DFT results

Bi$_2$SbS$_3$ [No. 164], temperature: 300, bands: hse06 / derived from Boltzmann transport at a constant relaxation time (r²SCAN's bands fitted to HSE06's, with spin-orbit coupling), and from Boltzmann transport with scattering in proportion to the density of states (r²SCAN's bands fitted to HSE06's, with spin-orbit coupling) / Seebeck coefficient without doping at 300 K on which both models agree 0.0 μV/K
ordered HgSe$_{0.5}$S$_{0.5}$ [No. 122], temperature: 300, bands: hse06 / derived from Boltzmann transport at a constant relaxation time (r²SCAN's bands fitted to HSE06's, with spin-orbit coupling), and from Boltzmann transport with scattering in proportion to the density of states (r²SCAN's bands fitted to HSE06's, with spin-orbit coupling) / Seebeck coefficient without doping at 300 K on which both models agree -51 μV/K
PbMg$_3$O [No. 221], temperature: 300, bands: hse06 / derived from Boltzmann transport at a constant relaxation time (r²SCAN's bands fitted to HSE06's, with spin-orbit coupling), and from Boltzmann transport with scattering in proportion to the density of states (r²SCAN's bands fitted to HSE06's, with spin-orbit coupling) / Seebeck coefficient without doping at 300 K on which both models agree 0.0 μV/K